DFT results

[PBEsol ΔSCF on HSE06 geometries] Si₃N₄/GaN (polar faces), N atom (bonded to 3 Si at 1.64 to 1.80 Å; 2.9 Å from the defect's centre; 4.3 Å into the amorphous Si3N4 from the interface at the Ga face (0001) of GaN) at an N vacancy (charge +1; 5.1 Å into the amorphous Si3N4 from the interface at the Ga face (0001) of GaN) in a stack (remark: atoms' shifts narrowly missed their lab check; one small model of the interface; includes a wider rearrangement of the stack; atoms move off their sites): ΔEB^final(N 1s), screening term only, vs. the same atom without the defect = -0.19 eV
[PBEsol ΔSCF on HSE06 geometries] atomistic model 2 of a layer of SiO₂ on top of Si₃N₄, N atom (bonded to 3 Si at 1.71 to 1.73 Å; 1.7 Å from the defect's centre; 6.2 Å into the amorphous Si3N4 from the interface) at a Si dangling bond (backed by three N) (charge -1; 5.4 Å into the amorphous Si3N4 from the interface) in a stack (remark: atoms' shifts narrowly missed their lab check; one small model of the interface; the defect has rebonded away from its first site): ΔEB^final(N 1s), screening term only, vs. the same atom without the defect = -0.10 eV
[r2SCAN ΔSCF on r2SCAN+rVV10 geometries] AlN(0001) with 75% NH₂ and 25% NH₃ on the top-layer Al sites, surface N atom (bonded to H and Al, and to C of the adsorbate; accepting 2 H bonds from N, donating an H bond to N; level with the adsorbate-free surface's top heavy atom; one of 2 alike) beside reacted hexafluorobutadiene (split into C4HF5 (with H from the slab, on N) and F (with no bond to the surface)), adsorbed at an areal density of 1.00/nm² (remark: its lab check passed, but had no case like this; the slab has an unscreened polarization field; other products may be lower): final-state component of the N 1s CLS (referenced to the substrate line) = 0.82 eV
[PBEsol ΔSCF on HSE06 geometries] Si3N4 on the polar faces of Al0.25Ga0.75N, N atom (bonded to 3 Ga at 1.86 to 1.87 Å; 5.6 Å from the defect's centre; 0.8 Å into the Al0.25Ga0.75N from the interface at the N face (000-1) of Al0.25Ga0.75N) at an N vacancy (charge -1; 1.4 Å into the amorphous Si3N4 from the interface at the N face (000-1) of Al0.25Ga0.75N) in a stack (remark: atoms' shifts narrowly missed their lab check; one small model of the interface): ΔEB^final(N 1s), screening term only, vs. the same atom without the defect = 0.03 eV